r²SCAN predicts that BGe$_2$Zr$_6$ [P$\bar{6}$2m] has a free-carrier plasma frequency of 2.75 eV, an rms Fermi velocity ⟨v_F²⟩^(1/2) of 2.76 ×10⁵ m/s, a figure of merit ρ$_{0λ}$ of 20.2 ×10⁻¹⁶ Ω m², a lowest Drude plasma frequency of 1.98 eV, a largest intraband plasma frequency of 3.86 eV and a ρλ product along the best axis of 11.3 ×10⁻¹⁶ Ω m². r²SCAN gives CHf$_4$In$_2$N [P$\bar{3}$m1] a free-carrier plasma frequency of 3.52 eV, an rms Fermi velocity ⟨v_F²⟩^(1/2) of 4.41 ×10⁵ m/s, a figure of merit ρ$_{0λ}$ of 19.8 ×10⁻¹⁶ Ω m², a lowest Drude plasma frequency of 2.64 eV, a largest intraband plasma frequency of 3.89 eV and a ρλ product along the best axis of 16.8 ×10⁻¹⁶ Ω m². r²SCAN predicts that the Cs-Na-Hg compound CsNa$_3$Hg [P2$_1$/m] has a free-carrier plasma frequency of 2.57 eV, an rms Fermi velocity ⟨v_F²⟩^(1/2) of 4.72 ×10⁵ m/s, a figure of merit ρ$_{0λ}$ of 37.2 ×10⁻¹⁶ Ω m², a lowest Drude plasma frequency of 1.90 eV, a largest intraband plasma frequency of 2.91 eV and a ρλ product along the best axis of 28.6 ×10⁻¹⁶ Ω m². r²SCAN gives CuAg2ZnGa [Imm2] a free-carrier plasma frequency of 7.25 eV, an rms Fermi velocity ⟨v_F²⟩^(1/2) of 10.9 ×10⁵ m/s, a figure of merit ρ$_{0λ}$ of 10.8 ×10⁻¹⁶ Ω m², a lowest Drude plasma frequency of 6.85 eV, a largest intraband plasma frequency of 7.96 eV and a ρλ product along the best axis of 9.72 ×10⁻¹⁶ Ω m². r²SCAN predicts that the Mg-Hf-Zn compound Mg$_2$HfZn$_6$ [Immm] has a free-carrier plasma frequency of 5.66 eV, an rms Fermi velocity ⟨v_F²⟩^(1/2) of 7.87 ×10⁵ m/s, a figure of merit ρ$_{0λ}$ of 12.9 ×10⁻¹⁶ Ω m², a lowest Drude plasma frequency of 4.83 eV, a largest intraband plasma frequency of 6.87 eV and a ρλ product along the best axis of 8.62 ×10⁻¹⁶ Ω m². r²SCAN predicts that the Sc-Rh-Zn compound Sc$_4$Rh$_2$Zn [R$\bar{3}$m] has a free-carrier plasma frequency of 3.74 eV, an rms Fermi velocity ⟨v_F²⟩^(1/2) of 3.85 ×10⁵ m/s, a figure of merit ρ$_{0λ}$ of 14.1 ×10⁻¹⁶ Ω m², a lowest Drude plasma frequency of 3.60 eV, a largest intraband plasma frequency of 3.81 eV and a ρλ product along the best axis of 13.7 ×10⁻¹⁶ Ω m². r²SCAN predicts that the Mn-Ni compound MnNi$_5$ [P$\bar{6}$2m] has a free-carrier plasma frequency of 4.81 eV, an rms Fermi velocity ⟨v_F²⟩^(1/2) of 3.37 ×10⁵ m/s, a figure of merit ρ$_{0λ}$ of 10.9 ×10⁻¹⁶ Ω m², a lowest Drude plasma frequency of 4.14 eV, a largest intraband plasma frequency of 5.11 eV and a ρλ product along the best axis of 10.1 ×10⁻¹⁶ Ω m². r²SCAN gives the Nb-Co-Al compound NbCoAl$_5$ [P4/mmm] a free-carrier plasma frequency of 4.90 eV, an rms Fermi velocity ⟨v_F²⟩^(1/2) of 5.78 ×10⁵ m/s, a figure of merit ρ$_{0λ}$ of 12.7 ×10⁻¹⁶ Ω m², a lowest Drude plasma frequency of 3.81 eV, a largest intraband plasma frequency of 5.36 eV and a ρλ product along the best axis of 10.5 ×10⁻¹⁶ Ω m². r2SCAN+rVV10 predicts that platinum bismuth telluride (Pt$_2$BiTe) [P$\bar{3}$m1] has a free-carrier plasma frequency of 4.13 eV, an rms Fermi velocity ⟨v_F²⟩^(1/2) of 5.79 ×10⁵ m/s, a figure of merit ρ$_{0λ}$ of 17.3 ×10⁻¹⁶ Ω m², a lowest Drude plasma frequency of 2.92 eV, a largest intraband plasma frequency of 4.61 eV and a ρλ product along the best axis of 14.2 ×10⁻¹⁶ Ω m². r²SCAN predicts that Ag3In5 [P63/mcm] has a free-carrier plasma frequency of 6.00 eV, an rms Fermi velocity ⟨v_F²⟩^(1/2) of 9.82 ×10⁵ m/s, a figure of merit ρ$_{0λ}$ of 14.6 ×10⁻¹⁶ Ω m², a lowest Drude plasma frequency of 5.13 eV, a largest intraband plasma frequency of 6.39 eV and a ρλ product along the best axis of 13.1 ×10⁻¹⁶ Ω m². r²SCAN predicts that the Ti-Pd-Pt compound Ti$_3$PdPt$_2$ [Cmmm] has a free-carrier plasma frequency of 4.87 eV, an rms Fermi velocity ⟨v_F²⟩^(1/2) of 4.63 ×10⁵ m/s, a figure of merit ρ$_{0λ}$ of 10.1 ×10⁻¹⁶ Ω m², a lowest Drude plasma frequency of 4.23 eV, a largest intraband plasma frequency of 5.71 eV and a ρλ product along the best axis of 7.82 ×10⁻¹⁶ Ω m². r²SCAN gives the Hf-Zr-Mn-Bi compound Hf$_3$Zr$_3$MnBi$_2$ [P$\bar{6}$2m] a free-carrier plasma frequency of 1.98 eV, an rms Fermi velocity ⟨v_F²⟩^(1/2) of 2.72 ×10⁵ m/s, a figure of merit ρ$_{0λ}$ of 36.4 ×10⁻¹⁶ Ω m², a lowest Drude plasma frequency of 0.85 eV, a largest intraband plasma frequency of 3.21 eV and a ρλ product along the best axis of 14.2 ×10⁻¹⁶ Ω m². r²SCAN predicts that the Ba-Ca-Ga compound BaCaGa [P4/nmm] has a free-carrier plasma frequency of 1.86 eV, an rms Fermi velocity ⟨v_F²⟩^(1/2) of 2.09 ×10⁵ m/s, a figure of merit ρ$_{0λ}$ of 33.1 ×10⁻¹⁶ Ω m², a lowest Drude plasma frequency of 1.59 eV, a largest intraband plasma frequency of 1.98 eV and a ρλ product along the best axis of 30.3 ×10⁻¹⁶ Ω m². r²SCAN predicts that the Fe-Co-Ir compound Fe$_2$Co$_3$Ir$_2$ [C2/m] has a free-carrier plasma frequency of 4.11 eV, an rms Fermi velocity ⟨v_F²⟩^(1/2) of 3.17 ×10⁵ m/s, a figure of merit ρ$_{0λ}$ of 10.6 ×10⁻¹⁶ Ω m², a lowest Drude plasma frequency of 3.74 eV, a largest intraband plasma frequency of 4.56 eV and a ρλ product along the best axis of 8.64 ×10⁻¹⁶ Ω m². r²SCAN gives lanthanum zinc silicide (LaZnSi) [Pmmm] a free-carrier plasma frequency of 3.12 eV, an rms Fermi velocity ⟨v_F²⟩^(1/2) of 3.82 ×10⁵ m/s, a figure of merit ρ$_{0λ}$ of 20.7 ×10⁻¹⁶ Ω m², a lowest Drude plasma frequency of 2.85 eV, a largest intraband plasma frequency of 3.31 eV and a ρλ product along the best axis of 18.8 ×10⁻¹⁶ Ω m². r²SCAN gives As1 Eu6 O12 [R-3, No. 148] a free-carrier plasma frequency of 0.64 eV, an rms Fermi velocity ⟨v_F²⟩^(1/2) of 0.63 ×10⁵ m/s, a figure of merit ρ$_{0λ}$ of 82.1 ×10⁻¹⁶ Ω m², a lowest Drude plasma frequency of 0.59 eV, a largest intraband plasma frequency of 0.72 eV and a ρλ product along the best axis of 70.2 ×10⁻¹⁶ Ω m².